DFT results

monoclinic copper diarsenate in C2/c
functional: r2SCAN meta-GGA
m*_DOS (electrons): 8.1 m_e
effective density of states in the conduction band at 300 K: 5.7e+20 cm⁻³
spacing of the two lowest conduction bands in the spin channel of the CBM: 0.00 eV
hole effective mass mh*: 5.3 m_e
mdh*: 7.5 m_e
effective valence band density of states (300 K): 5.2e+20 cm⁻³

trigonal FrK2Sc(PO4)2 in P-3m1
functional: r2SCAN meta-GGA
m*_DOS (electrons): 1.8 m_e
effective density of states in the conduction band at 300 K: 5.8e+19 cm⁻³
energy separation between the two lowest conduction bands: 0.21 eV
hole effective mass mh*: 3.9 m_e
mdh*: 8.4 m_e
effective valence band density of states (300 K): 6.1e+20 cm⁻³

RbNaPtF6 in P312
functional: r2SCAN meta-GGA
m*_DOS (electrons): 24 m_e
effective density of states in the conduction band at 300 K: 3e+21 cm⁻³
energy separation between the two lowest conduction bands: 0.00 eV
hole effective mass mh*: 28 m_e
mdh*: 35 m_e
effective valence band density of states (300 K): 5.2e+21 cm⁻³

monoclinic AsSeS in P21
functional: r2SCAN+rVV10
m*_DOS (electrons): 2.0 m_e
effective density of states in the conduction band at 300 K: 7.3e+19 cm⁻³
energy separation between the two lowest conduction bands: 0.10 eV
hole effective mass mh*: 1.0 m_e
mdh*: 2.0 m_e
effective valence band density of states (300 K): 7e+19 cm⁻³

trigonal HoYGeI2 in P3m1
functional: r2SCAN+rVV10
m*_DOS (electrons): 1.1 m_e
effective density of states in the conduction band at 300 K: 3.1e+19 cm⁻³
energy separation between the two lowest conduction bands: 2.49 eV
hole effective mass mh*: 0.92 m_e
mdh*: 1.9 m_e
effective valence band density of states (300 K): 6.6e+19 cm⁻³

K2MoF5 in C2/c
functional: r2SCAN+U
m*_DOS (electrons): 1.2 m_e
effective density of states in the conduction band at 300 K: 3.4e+19 cm⁻³
spacing of the two lowest conduction bands in the spin channel of the CBM: 0.13 eV
mdh*: 23 m_e
effective valence band density of states (300 K): 2.8e+21 cm⁻³
ΔE to next VB (same spin): 0.27 eV

monoclinic Pb2GdSbO6 in C2/m
functional: r2SCAN meta-GGA
m*_DOS (electrons): 0.33 m_e
effective density of states in the conduction band at 300 K: 4.6e+18 cm⁻³
spacing of the two lowest conduction bands in the spin channel of the CBM: 1.14 eV
energy separation to the opposite-spin conduction band minimum: 0.03 eV
hole effective mass mh*: 1.5 m_e
mdh*: 2.5 m_e

orthorhombic RbLaHgS3 in Cmcm
functional: r2SCAN+rVV10
m*_DOS (electrons): 0.35 m_e
effective density of states in the conduction band at 300 K: 5.3e+18 cm⁻³
energy separation between the two lowest conduction bands: 0.78 eV
hole effective mass mh*: 1.8 m_e
mdh*: 2.7 m_e
effective valence band density of states (300 K): 1.1e+20 cm⁻³

Cs2Zn(SO4)2·6H2O Tutton's salt
functional: r2SCAN meta-GGA
m*_DOS (electrons): 0.50 m_e
effective density of states in the conduction band at 300 K: 9e+18 cm⁻³
energy separation between the two lowest conduction bands: 0.81 eV
hole effective mass mh*: 25 m_e
mdh*: 20 m_e
effective valence band density of states (300 K): 2.3e+21 cm⁻³

TlLu(CO3)2 in C2/c
functional: r2SCAN meta-GGA
m*_DOS (electrons): 1.9 m_e
effective density of states in the conduction band at 300 K: 6.5e+19 cm⁻³
energy separation between the two lowest conduction bands: 0.02 eV
hole effective mass mh*: 3.3 m_e
mdh*: 6.7 m_e
effective valence band density of states (300 K): 4.4e+20 cm⁻³

monoclinic Tl3TeCl in C2/m
functional: r2SCAN+rVV10
m*_DOS (electrons): 0.81 m_e
effective density of states in the conduction band at 300 K: 1.8e+19 cm⁻³
energy separation between the two lowest conduction bands: 0.18 eV
hole effective mass mh*: 0.63 m_e
mdh*: 1.3 m_e
effective valence band density of states (300 K): 3.5e+19 cm⁻³

monoclinic K2EuSi4O10F in P21/m
functional: r2SCAN meta-GGA
m*_DOS (electrons): 16 m_e
effective density of states in the conduction band at 300 K: 1.5e+21 cm⁻³
spacing of the two lowest conduction bands in the spin channel of the CBM: 0.00 eV
energy separation to the opposite-spin conduction band minimum: 3.72 eV
mdh*: 14 m_e
effective valence band density of states (300 K): 1.3e+21 cm⁻³

W3MoSe8 in P-6m2
functional: r2SCAN+rVV10
m*_DOS (electrons): 2.3 m_e
effective density of states in the conduction band at 300 K: 8.6e+19 cm⁻³
energy separation between the two lowest conduction bands: 0.14 eV
hole effective mass mh*: 1.1 m_e
mdh*: 0.92 m_e
effective valence band density of states (300 K): 2.2e+19 cm⁻³

orthorhombic KAuSe5 in Ibam
functional: r2SCAN+rVV10
m*_DOS (electrons): 2.0 m_e
effective density of states in the conduction band at 300 K: 6.9e+19 cm⁻³
energy separation between the two lowest conduction bands: 0.09 eV
hole effective mass mh*: 2.1 m_e
mdh*: 3.0 m_e
effective valence band density of states (300 K): 1.3e+20 cm⁻³

monoclinic Cs3Pr2TbTe6 in C2/m
functional: r2SCAN+rVV10
m*_DOS (electrons): 1.2 m_e
effective density of states in the conduction band at 300 K: 3.4e+19 cm⁻³
energy separation between the two lowest conduction bands: 0.26 eV
hole effective mass mh*: 0.56 m_e
mdh*: 1.1 m_e
effective valence band density of states (300 K): 2.9e+19 cm⁻³

tetragonal EuCuSeF in P4/nmm
functional: r2SCAN meta-GGA
m*_DOS (electrons): 0.17 m_e
effective density of states in the conduction band at 300 K: 1.7e+18 cm⁻³
spacing of the two lowest conduction bands in the spin channel of the CBM: 0.54 eV
energy separation to the opposite-spin conduction band minimum: 0.37 eV
mdh*: 44 m_e
effective valence band density of states (300 K): 7.4e+21 cm⁻³

Ba2HoO3Cl in P4/nmm
functional: r2SCAN meta-GGA
m*_DOS (electrons): 0.83 m_e
effective density of states in the conduction band at 300 K: 1.9e+19 cm⁻³
energy separation between the two lowest conduction bands: 0.57 eV
hole effective mass mh*: 1.6 m_e
mdh*: 3.8 m_e
effective valence band density of states (300 K): 1.8e+20 cm⁻³

trigonal CaPbTeO6 in P312
functional: r2SCAN meta-GGA
m*_DOS (electrons): 0.43 m_e
effective density of states in the conduction band at 300 K: 7.2e+18 cm⁻³
energy separation between the two lowest conduction bands: 2.78 eV
hole effective mass mh*: 6.3 m_e
mdh*: 8.9 m_e
effective valence band density of states (300 K): 6.7e+20 cm⁻³

orthorhombic BaSrPb2Br8 in Pmmm
functional: r2SCAN+rVV10
m*_DOS (electrons): 0.43 m_e
effective density of states in the conduction band at 300 K: 7.2e+18 cm⁻³
energy separation between the two lowest conduction bands: 1.42 eV
hole effective mass mh*: 1.1 m_e
mdh*: 3.6 m_e
effective valence band density of states (300 K): 1.7e+20 cm⁻³

InPu2Br6 in P-31m
functional: r2SCAN+rVV10
m*_DOS (electrons): 13 m_e
effective density of states in the conduction band at 300 K: 1.1e+21 cm⁻³
spacing of the two lowest conduction bands in the spin channel of the CBM: 0.18 eV
mdh*: 15 m_e
effective valence band density of states (300 K): 1.5e+21 cm⁻³
ΔE to next VB (same spin): 0.41 eV

triclinic C10H14B2Cl4N2O4Pt in P-1
functional: r2SCAN+rVV10
m*_DOS (electrons): 4.4 m_e
effective density of states in the conduction band at 300 K: 2.3e+20 cm⁻³
energy separation between the two lowest conduction bands: 0.10 eV
hole effective mass mh*: 11 m_e
mdh*: 13 m_e
effective valence band density of states (300 K): 1.2e+21 cm⁻³

rhombohedral Sr4N2HBr in R-3m
functional: r2SCAN meta-GGA
m*_DOS (electrons): 2.2 m_e
effective density of states in the conduction band at 300 K: 8e+19 cm⁻³
energy separation between the two lowest conduction bands: 0.13 eV
hole effective mass mh*: 17 m_e
mdh*: 28 m_e
effective valence band density of states (300 K): 3.8e+21 cm⁻³

triclinic SrAg2PuCl8 in P-1
functional: r2SCAN+rVV10
m*_DOS (electrons): 18 m_e
effective density of states in the conduction band at 300 K: 2e+21 cm⁻³
spacing of the two lowest conduction bands in the spin channel of the CBM: 0.10 eV
hole effective mass mh*: 3.9 m_e
mdh*: 8.0 m_e
effective valence band density of states (300 K): 5.7e+20 cm⁻³

triclinic C12H20Cl2ORuS in P-1
functional: r2SCAN+rVV10
m*_DOS (electrons): 5.3 m_e
effective density of states in the conduction band at 300 K: 3.1e+20 cm⁻³
energy separation between the two lowest conduction bands: 0.11 eV
hole effective mass mh*: 13 m_e
mdh*: 7.7 m_e
effective valence band density of states (300 K): 5.3e+20 cm⁻³

Rb2PtI4 in I4/mmm
functional: r2SCAN+rVV10
m*_DOS (electrons): 2.0 m_e
effective density of states in the conduction band at 300 K: 7e+19 cm⁻³
energy separation between the two lowest conduction bands: 3.16 eV
hole effective mass mh*: 2.6 m_e
mdh*: 4.4 m_e
effective valence band density of states (300 K): 2.3e+20 cm⁻³

monoclinic RbNaYF5 in C2/c
functional: r2SCAN meta-GGA
m*_DOS (electrons): 0.61 m_e
effective density of states in the conduction band at 300 K: 1.2e+19 cm⁻³
energy separation between the two lowest conduction bands: 1.84 eV
hole effective mass mh*: 27 m_e
mdh*: 27 m_e
effective valence band density of states (300 K): 3.6e+21 cm⁻³

triclinic C16H16BFeP in P-1
functional: r2SCAN+rVV10
m*_DOS (electrons): 11 m_e
effective density of states in the conduction band at 300 K: 8.8e+20 cm⁻³
energy separation between the two lowest conduction bands: 0.01 eV
mdh*: 15 m_e
effective valence band density of states (300 K): 1.5e+21 cm⁻³
VB1–VB2 splitting: 0.01 eV

Ba2AlCr2F11 in P32
functional: r2SCAN+U
m*_DOS (electrons): 8.4 m_e
effective density of states in the conduction band at 300 K: 6.1e+20 cm⁻³
spacing of the two lowest conduction bands in the spin channel of the CBM: 0.00 eV
energy separation to the opposite-spin conduction band minimum: 0.09 eV
mdh*: 31 m_e
effective valence band density of states (300 K): 4.2e+21 cm⁻³

RaH2 in P63/mmc
functional: r2SCAN meta-GGA
m*_DOS (electrons): 0.92 m_e
effective density of states in the conduction band at 300 K: 2.2e+19 cm⁻³
energy separation between the two lowest conduction bands: 0.00 eV
hole effective mass mh*: 0.64 m_e
mdh*: 1.4 m_e
effective valence band density of states (300 K): 4.1e+19 cm⁻³

monoclinic LiMoO2(PO4) in P21/c
functional: r2SCAN meta-GGA
m*_DOS (electrons): 9.9 m_e
effective density of states in the conduction band at 300 K: 7.8e+20 cm⁻³
energy separation between the two lowest conduction bands: 0.00 eV
hole effective mass mh*: 7.5 m_e
mdh*: 7.5 m_e
effective valence band density of states (300 K): 5.1e+20 cm⁻³

monoclinic KPuO(PO4) in C2/c
functional: r2SCAN meta-GGA
m*_DOS (electrons): 8.4 m_e
effective density of states in the conduction band at 300 K: 6.1e+20 cm⁻³
spacing of the two lowest conduction bands in the spin channel of the CBM: 0.16 eV
energy separation to the opposite-spin conduction band minimum: 1.38 eV
hole effective mass mh*: 6.3 m_e
mdh*: 11 m_e

vacancy-ordered double perovskite cesium hexaiodotitanate
functional: r2SCAN+rVV10
m*_DOS (electrons): 5.5 m_e
effective density of states in the conduction band at 300 K: 3.3e+20 cm⁻³
energy separation between the two lowest conduction bands: 0.00 eV
hole effective mass mh*: 1.1 m_e
mdh*: 4.2 m_e
effective valence band density of states (300 K): 2.1e+20 cm⁻³